Simulation summary

[r2SCAN+D4] TiO(SO4) in Cc, no. 9: magnetic moment = 0.00 μB per atom